DFT results

## Sn3Ge4Si5 (P1), point defect V(Ge)^{0} (site 4 of 4), 24-atom simulation cell, with respect to the elemental phases
PBEsol results
defect formation energy: 1.46 eV

## alpha-Sn (Fd-3m), point defect Br(Sn), sublattice concentration 1/32
HSE12s results
density of states within about 0.4 eV of the Fermi level: 0.115 states/eV per atom

## SrCa5Te6 (C2/m), point defect Bi(Te) (site 1 of 2), sublattice concentration 1/18
r²SCAN results
lattice constant a: 7.901 Å
lattice constant b: 13.63 Å
lattice constant c: 7.898 Å
mean distance from the doped site to its 6 nearest neighbours: 3.234 Å
change in volume per atom: 0.266 %

## Sn3Ge3Si10 (Cm), neutral Sn vacancy (next to 3 Ge and 1 Sn), 32-atom cell
PBEsol results
density of states within about 0.4 eV of the Fermi level: 0.196 states/eV per atom

## TaW6Al (P4/mmm), point defect Ge(Al), sublattice concentration 1/4
HSE06 results
remark: doubtful: it includes the strain energy of another functional's geometry
substitution energy: 0.65 eV

## Ir6Al2B, (111) film, about 9 Å thick (on the ordered crystal's own axes)
LDA results
work function: 5.69 eV

## Ni4AuSn (C2/m)
r²SCAN results
volume: 13.1 Å³/atom

## Hg2NiTeO6 (R-3), neutral Te-on-Hg antisite, 40-atom cell
r²SCAN results
remark: not the ground state
mean outward shift of the defect site's first shell of neighbours: 0.035 Å
largest shift of a host atom: 0.422 Å

## Hf5Fe4Pd(101) slab (P4/mmm), 6.0 Å slab
PBEsol results
surface energy: 2.71 J/m2

## rock-salt SnSe (Fm-3m), neutral Sn-on-Se antisite, 32-atom cell
PBEsol results
remark: doubtful: the moment doesn't fit the electron count, so bands are partly filled on this k-mesh
calculated gap between filled and empty levels: 0.000 eV

## Mn3V2PtC2 (Cm)
r²SCAN results
remark: doubtful: the cell and its end members may not have kept one structure
energy of mixing from V5PtC2 and Mn5PtC2 in the Immm structure: -17.37 meV/atom

## PbTe2(100) slab (I4/mcm), 6.9 Å slab
HSE06 results
remark: doubtful
electron affinity: 4.79 eV

## HfPdCuGa(110) slab (F-43m), 8.8 Å slab
HSE06 results
calculated band gap: 0.00 eV

## Ta3V3SiGe2 (P-62m)
MS2 results
density of states within about 0.4 eV of the Fermi level: 0.458 states/eV per atom
spin polarisation near the Fermi level: -14.37 %
largest spin moment on one atom: 1.287 μB

## PtCu8 (I4/mmm)
HSE06 results
density of states within about 0.2 eV of the Fermi level: 0.213 states/eV per atom

## Ca3Mg7Zn4 (C2/m)
PBEsol results
density of states within about 0.4 eV of the Fermi level: 0.558 states/eV per atom